A complex of a substitutional C dopant and a C interstitial defect (C_Si–C_i) in diamond cubic Si (charge 0, spin 1, about D2d symmetry, nucleus: Si with 4 Si at 2.35 Å, 3.43 Å from the atom with the most spin, mean of 8 alike) was studied in r²SCAN on HSE06 geometries, where its net spin within the atom's Voronoi cell equals 0.040 electrons.